DFT results

Task: estimate the optB88-vdW//r2SCAN+rVV10 result for H2O adsorbed on a full inhibitor layer of butylphosphonic acid (bound by BuPO3H2 + OH* → PC4H10O3* + H2O; 3.4 per nm²) on amorphous SiO2 with 4.1×10¹⁴ OH/cm² (1.45 nm² cell) (remark: r2SCAN+rVV10 missed its lab check on layers' densities and losses; one patch of a glass that a learned potential made; the slab has a lower form).
Answer: energy of molecular adsorption, with negative values meaning bound -0.92 eV

Task: estimate the HSE06 ΔSCF on r2SCAN+rVV10 geometries result for a surface Si atom (bonded to 3 Si, and to N of the adsorbate; 0.2 Å below the adsorbate-free surface's top heavy atom) beside intact adsorbed SiMe3(NMe2) on bare Si(100), with buckled dimers (p(2×2)) (coverage 0.85 per nm²) (remark: its lab check passed, but had no case like this).
Answer: Si 2p3/2 binding energy (referenced to the vacuum level of the adsorbate-free surface, calibrated to one measured line) 105.15 eV and ΔE_B(Si 2p3/2) relative to the substrate line 0.85 eV